Computed values

According to rigid-ion Morse (force field), SnGe2SiO8 (Pm) (-4.5% uniaxial strain along [010], other dimensions held) has an energy relative to the unstrained structure of 33.48 meV/atom and a uniaxial stress (tension positive) of -25.94 GPa.
At the LDA level, AlB7P8 (Imm2) (remark: doubtful: it includes the strain energy of another functional's geometry) shows an E_f of 0.18 eV per atom.
According to BLYP, HfW3C2 (P63/mmc) has a DOS within ~0.4 eV of E_F of 0.733 states/eV per atom.
At the PET-OMat-S (machine-learned potential) level, HfTi3Ge4Si4 (C2) (remark: without LO-TO splitting) shows a highest optical phonon frequency at Γ of 363 cm-1.
At the PBE level, Ge11C (P3m1) shows a bulk modulus B_0 of 66 GPa.
According to MACE-MPA-0 (machine-learned potential), ScLaSi2O7 (C2) has a bulk modulus B_0 of 133 GPa.
At the PBEsol level, AlGa3O6 (R3) shows a hole effective mass (harmonic mean over directions) of 1.474 m₀.
At the PET-MAD-S 1.6 (machine-learned potential) level, cubic lanthanum aluminate (Pm-3m) (-1% (001) biaxial strain) shows an energy relative to the unstrained structure of 2.624 meV/atom and an average of the two in-plane principal stresses (tension taken as positive) of -4.003 GPa.